Crystal & Space group & Case & Functional & Net magnetic moment [μB per atom] & experimental value \\
\hline
MnRh$_3$O$_6$ & Cmmm & - & DFT-r2SCAN & 0.4 & - \\
FeInO$_3$ & P6$_3$/mmc & sheared by +5.4% between the [0001] and [11$\bar{2}$0] axes & SCAN & 1.0 & - \\
Cr$_4$VSr$_5$O$_{14}$ & P$\bar{3}$m1 & - & PBE+U & 0.0 & - \\
manganese diselenide & Pa$\bar{3}$ & - & RPBE & 0.3 & MnSe2 (P-3m1): saturation moment per atom 1.3 μB (monolayer, film, approximate, MBE-grown on GaSe-seeded GaAs) \\